## As$_3$GaIn$_6$P$_4$ in P1, #1, neutral vacancy on the In sublattice (site 1 of 6), 28-atom cell, from the pure elements
DFT (PBEsol) results
formation energy: 3.06 eV

## C$_2$GaTa$_3$ in P6$_3$/mmc, #194, neutral vacancy on the Ta sublattice (3-fold site), 48-atom cell, from the pure elements
DFT (r2SCAN) results
formation energy: 3.10 eV

## Cd$_6$SSe$_7$Zn$_2$ in P3m1, #156, neutral vacancy on the Se sublattice (site 4 of 7), 48-atom cell, from the pure elements
r2SCAN+D3(BJ)-ATM results
remark: doubtful: it includes the strain energy of another functional's geometry
formation energy: 2.99 eV

## IrO$_7$Sc$_3$ in C222$_1$, #20, neutral vacancy on the O sublattice (site 4 of 5), 44-atom cell, from the pure elements
DFT (PBEsol) results
remark: not the ground state; doubtful: the cells may be in different spin or electronic states, so their differences needn't come from the stated change
formation energy: 1.97 eV

## As$_2$Te in P$\bar{3}$m1, #164, neutral vacancy on the As sublattice (site 1 of 3), 63-atom cell, Te-rich
r2SCAN+D3(BJ) results
remark: doubtful
formation energy: 1.43 eV

## Fr2KAgF6 in Fm-3m, neutral F vacancy, 30-atom cell, from the pure elements
DFT (r2SCAN) results
formation energy: 1.36 eV

## VMo in Fd-3m, neutral V vacancy, 32-atom cell, V-rich
PET-OMat-S (machine-learned potential) results
formation energy: 3.36 eV

## Ga$_3$VZn$_3$ in R$\bar{3}$m, #166, neutral vacancy on the vanadium sublattice, 28-atom cell, from the pure elements
PET-OMat-S (machine-learned potential) results
formation energy: 2.02 eV

## AgRh5Se8 in I-4m2, neutral Rh vacancy (4-fold site), 28-atom cell, from the pure elements
DFT (PBEsol) results
formation energy: 0.53 eV

## Sc4Pt2PdAg in R-3m, neutral Sc-on-Pt antisite, 32-atom cell, from the pure elements
DFT (r2SCAN) results
formation energy: 3.51 eV

## MoNbAs3 in C2/m, neutral As vacancy (next to 3 Mo and 1 Nb), 30-atom cell, from the pure elements
hybrid DFT (HSE06) results
remark: doubtful: it includes the strain energy of another functional's geometry
formation energy: 3.13 eV

## Mo3ReS6Se2 in #25, neutral Mo monovacancy (next to 2 S and 4 Se), 24-atom cell, μi = μi(pure element)
PET-OMat-S (machine-learned potential) results
remark: doubtful: it includes the strain energy of another functional's geometry
formation energy: 5.04 eV